DFT results

With HSE06, we obtain for B on In's site in InAl3As4 (space group P-43m) (an ordered alloy) a closest boron–arsenic distance, charge state 0 of 2.17 angstrom and a boron displacement from the lattice site in the 0 charge state of 0.02 angstrom.